Computed values

formula	symmetry	case	functional	remark	result	expt.
zinc-blende MgSe	F-43m	Sb substituting for Mg, 1 in 27	r2SCAN+D4	-	calculated largest spacing between adjacent energy levels near the Fermi level 1.905 eV; calculated energy gap between occupied and unoccupied states 0.000 eV	undoped MgSe (zinc blende, F-43m): band gap = 4.05 eV (300 K)
δ-Al3Pd2(10-10) slab	P-3m1	thickness t = 7.3 Å	HSE	doubtful: it includes the strain energy of another functional's geometry	surface energy γ 1.9 J/m2	-
tetragonal CoRu3Ca2B4	P-4m2	Cu at the Ru position (CuRu) (site 3 of 3), 1 in every 12 substituted	OFR2	doubtful: it includes the strain energy of another functional's geometry	substitution energy 0.2 eV	-
monoclinic Hg2CdS3	Cc	-	Stillinger-Weber (force field)	-	isotropic shear modulus μ (Hill approximation) 29.35 GPa; VRH-averaged elastic modulus E 76.67 GPa; Γ-point frequency of the computational cell's topmost phonon branch 362.4 cm-1; isotropic Poisson ratio (VRH) 0.306; polycrystalline longitudinal elastic wave velocity v_l 3.947 km s⁻¹; aggregate shear-wave velocity V_S 2.087 km s⁻¹	-
triclinic Al2Fe3Si3	P-1	Mo at the Al position (MoAl) (13-fold site), 1 in every 8 substituted	LDA	doubtful: the moment doesn't fit the electron count, so bands are partly filled on this k-mesh	total magnetization of the cell 0.860 μ_B; maximum local spin moment 0.256 μ_B	-
Rh6CuAl5	C2/m	-	GGA-PBEsol	-	electronic density of states near the Fermi level (within about 0.4 eV) 0.286 states/eV per atom	-
monoclinic Y4Ge7	P2_1	-	BEEF-vdW	-	calculated energy gap between occupied and unoccupied states 0.000 eV	-
tetragonal Ni8Ti(100) slab	I4/mmm	thickness t = 7.4 Å	r²SCAN	-	work function 4.5 eV	-
tetragonal TaMgGe(100) slab	P4/nmm	thickness t = 11.9 Å	r²SCAN	-	average nearest-neighbour interatomic distance 2.695 Å; distance between the top and bottom atomic planes of the slab 10.13 Å; shortest interatomic contact 2.596 Å	-
monoclinic NiY3Te	P2_1/m	-	MACE-MPA-0 (machine-learned potential)	-	Debye temperature from elastic constants 231.8 K	-
tetragonal In2CuPd3(110) slab	P4/mmm	thickness t = 6.9 Å	HSE12s	doubtful: it includes the strain energy of another functional's geometry	surface energy γ 0.9 J/m2	-
InAlO3	R3c	-	HSE	-	calculated bandgap energy 4.2 eV	-
tetragonal Pt2MnTa(100) slab	I4/mmm	thickness t = 7.7 Å	BEEF-vdW	-	net spin moment 0.8 μB per atom	-
La5PSe4	I4/mmm	(110) surface, 9.0 Å film	r2SCAN+rVV10	-	surface energy γ 0.7 J/m2	-
Ti4FePd3	P4/mmm	(110) surface, 6.0 Å film	LDA	-	work function 4.0 eV	-
tetragonal IrCuLaGe2(100) slab	I-4m2	thickness t = 6.3 Å	r²SCAN	-	work function 3.6 eV	-
triclinic MgNa2H4Se2O10	P-1	Ca at the Na position (CaNa), 1 in every 4 substituted	DD-RSH-CAM	-	calculated energy gap between occupied and unoccupied states 5.077 eV; total magnetization of the cell 1 μ_B; maximum local spin moment 0.496 μ_B	-
Pd2Bi2TeSe	P21	-	optB88-vdW	-	volume per atom 25 A^3/atom	-
tetragonal Sn2Zn2Eu(100) slab	P4/nmm	thickness t = 6.8 Å	HSE	-	near-E_F spin polarization -14.64 %; maximum local spin moment 7.020 μ_B	-
trigonal Al6Zn2Ni	P31m	neutral Ni on the Al site (NiAl) (4-fold site), 27-atom supercell, elemental reference states	r²SCAN	-	defect formation enthalpy ΔH_f -0.2 eV	-
rhombohedral Nb5TaC3	R3	neutral Nb-site vacancy (VNb) (site 3 of 3), 36-atom supercell	r²SCAN	-	average outward relaxation of the first-neighbor shell around the defect 0.061 Å; largest host-atom relaxation distance 0.081 Å	-
hexagonal Mg4Ca3(0001) slab	P6_3/m	thickness t = 10.9 Å	rMS-RPBEl	-	work function 3.1 eV	-
hexagonal Cr3N(11-20) slab	P6_322	thickness t = 4.6 Å	PBEsol+DMFT	-	max. long-lived d moment (PM state) 1.829 μ_B; highest instantaneous on-site magnetic moment of the d electrons 2.767 μ_B	-
monoclinic LaNa2SbTe4	P2/m	-	r²SCAN	-	a 7.876 Å; b-axis length 4.531 Å; unit cell dimension c 7.917 Å	-